DFT results

Calculations on La–Mg–O glass (31.6 at.% La, 10.5 at.% Mg and 57.9 at.% O) with r2SCAN+rVV10 (remark: a learned potential made the glass) yield a material density of 5.69 g/cm³.
With r2SCAN+rVV10, we obtain for GeSeS glass (atomic ratio Ge:Se:S = 27:57:16) (remark: a learned potential made the glass) a material density of 3.802 g/cm³, a Young's modulus of elasticity of 13.795 GPa, an average coordination number of 2.543, an average bond distance of 2.340 Å and a ΔEf of -0.179 eV atom⁻¹.